- Cu4Zn3 (I4/mmm): r²SCAN theoretical bandgap 0.00 eV
- In3GaAs2Sb2 (Pm): WC theoretical bandgap 0.00 eV
- titanium hafnium niobium oxide (TiHf2NbO8) (Cm): GGA-PBEsol theoretical bandgap 0.00 eV
- B2InO6Tl (R-3), -2% biaxial strain in the (11-20) plane: HSE06@PBE theoretical bandgap 3.28 eV
- SrAl6 (P4/mmm): HSE theoretical bandgap 0.00 eV
- α-OPb, +2% uniaxial strain along [100]: MN15 theoretical bandgap 3.40 eV [experiment: unstrained OPb (litharge (α, tetragonal), P4/nmm): band gap 1.9 eV]
- CoPt2Pd5 intermetallic (I4/mmm), no spin: LDA theoretical bandgap 0.00 eV
- inverse perovskite GeOSr3 (Pnma), +1.5% biaxial strain in the (001) plane: sX-LDA theoretical bandgap 0.46 eV